Calculated properties

Task: estimate the r²SCAN result for a neutral Nb vacancy defect (VNb) (site 4 of 4) in ordered Ta₀.₅Nb₀.₅As₀.₁₂₅P₀.₈₇₅ in Cm (periodic cell with 32 atoms).
Answer: DOS near EF (about ±0.4 eV) 0.350 states/eV per atom

Task: estimate the MACE-MPA-0 (machine-learned potential) result for CaBiO3 in R-3.
Answer: bulk modulus B0 106 GPa